Rb2(NH2)Cl in Pmn21 by r2SCAN+rVV10 -> ΔEf -1.04 eV/atom
BeAlZrBO6 in P-1 by r²SCAN -> ΔEf -3.19 eV/atom
FeSrSi2O6 in Ama2 by r2SCAN+U -> ΔEf -2.89 eV/atom
Al2Be3C3 in R3m by r²SCAN -> ΔEf -0.15 eV/atom